{"compound": "Ta3BiO9", "space_group": "P21/m, no. 11", "method": "MPB, on r2SCAN with the gap of HSE06", "min. pitch of two adjacent waveguides operating at 450 nm [nm]": 567}
{"compound": "fergusonite YNbO4", "space_group": "C2/c", "method": "MPB, on r2SCAN with the gap of HSE06", "min. pitch of two adjacent waveguides operating at 450 nm [nm]": 676}
{"compound": "tetragonal CaTiO3", "space_group": "I4/mcm", "method": "MPB, on r2SCAN with the gap of HSE06", "min. pitch of two adjacent waveguides operating at 450 nm [nm]": 587}
{"compound": "Ba2YTaO6", "space_group": "Fm-3m", "method": "MPB, on r2SCAN with the gap of HSE06", "min. pitch of two adjacent waveguides operating at 450 nm [nm]": 787}
{"compound": "tetragonal strontium stannate", "method": "MPB, on r2SCAN with the gap of HSE06", "min. pitch of two adjacent waveguides operating at 450 nm [nm]": 880}
{"compound": "monoclinic yttrium oxyhydroxide", "method": "MPB, on r2SCAN with the gap of HSE06", "min. pitch of two adjacent waveguides operating at 450 nm [nm]": 1019}
{"compound": "cubic perovskite KTO", "method": "MPB, on r2SCAN with the gap of HSE06", "min. pitch of two adjacent waveguides operating at 450 nm [nm]": 669}
{"compound": "cubic lead magnesium tungstate", "method": "MPB, on r2SCAN with the gap of HSE06", "min. pitch of two adjacent waveguides operating at 450 nm [nm]": 491}